α-Al$_2$O$_3$(1-102) (initially bare) after replacement of 0.8 O/nm² with 2 F per O, reaction O(surface) + 2 HF(g) → 2 F(surface) + H2O(g), 1.22 nm² cell | HSE06//r2SCAN+rVV10 (remark: not checked against measurements) | mean energy of reaction for building up this coverage from zero: -1.95 eV